Calculations on tetragonal CuInY (I4mm) with optB88-vdW yield an average volume per atom of 21.4 Å^3/atom.